PdPtNi4B2 (space group Pm) by HSE06 hybrid DFT → DOS within ~0.4 eV of EF 0.401 states/eV per atom
SrPd2InSi (space group P4/nmm), calcium at the strontium position, 25% Ca by r2SCAN meta-GGA → DOS within ~0.4 eV of EF 0.493 states/eV per atom
Ti3MoRu2 (space group P4/mmm), Au substituting for Ru, 1 in 8 by MS0 → DOS within ~0.4 eV of EF 0.636 states/eV per atom
Ce3Pt4Ge2Si2 (space group Immm) by DFT (PBEsol) (remark: doubtful: the average over energy may be far from the value at the Fermi level itself, and can even change the other way) → DOS within ~0.4 eV of EF 2.516 states/eV per atom, spin polarisation near the Fermi level 15.35 %
CrMn3Ni2 (space group Amm2) by DFT (PBEsol) → DOS within ~0.4 eV of EF 1.311 states/eV per atom
TiWCoPt (space group Pmmm), iridium at the platinum position, 1 in 8 by HSE06 hybrid DFT → DOS within ~0.4 eV of EF 0.653 states/eV per atom
Hf3Si2 (space group P4/mbm) by MS0 → DOS within ~0.4 eV of EF 0.636 states/eV per atom
VW2 (space group I4/mmm), tin at the vanadium position, 1 in 9 by DFT (PBEsol) → DOS within ~0.4 eV of EF 0.586 states/eV per atom
Hf2CSn (space group R3m), neutral Hf vacancy (site 2 of 2), 28-atom cell by DFT (PBEsol) → DOS within ~0.4 eV of EF 0.335 states/eV per atom
Hf5W (space group Cmmm) by HISS → DOS within ~0.4 eV of EF 0.692 states/eV per atom
C49 TiSi2 (space group Cmcm), Mo substituting for Ti, 25% Mo by rev-vdW-DF2 → DOS within ~0.4 eV of EF 0.412 states/eV per atom
Ti2In5 (space group P4/mbm), Zr substituting for Ti, 1 in 8 by HSE03 → DOS within ~0.4 eV of EF 0.536 states/eV per atom
ScPdAg (space group Cmcm), neutral silver-on-palladium antisite, 36-atom cell by MS-B86bl → DOS within ~0.4 eV of EF 0.459 states/eV per atom
Ag9Ge2O8I (space group C2/m), nitrogen at the oxygen position (site 3 of 3), 1 in 16 by HSE12 → DOS within ~0.4 eV of EF 0.088 states/eV per atom
Ca2IrSi (space group R3m), neutral Si vacancy, 28-atom cell by HSE06 hybrid DFT → DOS within ~0.4 eV of EF 0.526 states/eV per atom
Mg5La2Y (space group C2/m), Hf substituting for Y, 1 in 4 by SCAN+rVV10 → DOS within ~0.4 eV of EF 0.773 states/eV per atom
fcc Fe (space group Fm-3m), substitutional cadmium atom, 1 in 27 by r2SCAN meta-GGA → DOS within ~0.4 eV of EF 0.846 states/eV per atom, spin polarisation near the Fermi level -69.87 %, total magnetic moment per cell 73.61 μB, maximum site-projected spin moment 2.957 μB
Y2Ir5P2 (space group P4/mmm), neutral vacant phosphorus site, 36-atom cell by DFT-LDA → DOS within ~0.4 eV of EF 0.516 states/eV per atom
Ti6CoGa2 (space group P-62m), manganese at the titanium position (14-fold site), 5.56% Mn by r2SCAN+rVV10 → DOS within ~0.4 eV of EF 0.989 states/eV per atom, spin polarisation near the Fermi level 4.64 %, total magnetic moment per cell 0.162 μB, maximum site-projected spin moment 3.597 μB
Ta5Nb (space group R-3m) by optB88-vdW → DOS within ~0.4 eV of EF 1.023 states/eV per atom, alloy formation energy referenced to the Fd-3m phases of niobium and tantalum -5.931 meV atom⁻¹
Ti3Ta4VC4 (space group P3m1), hafnium at the titanium position (site 1 of 3), 1 in 12 by HSE06 hybrid DFT → DOS within ~0.4 eV of EF 0.420 states/eV per atom
Sc2Ir3Rh3B4 (space group P2/m) by r2SCAN meta-GGA → DOS within ~0.4 eV of EF 0.365 states/eV per atom
IrNi (space group Pmmn) by DFT-LDA → DOS within ~0.4 eV of EF 1.459 states/eV per atom
Pd4CuGaAs (space group P4/mmm), neutral palladium-on-gallium antisite, 28-atom cell by r2SCAN+D3(BJ)-ATM → DOS within ~0.4 eV of EF 0.341 states/eV per atom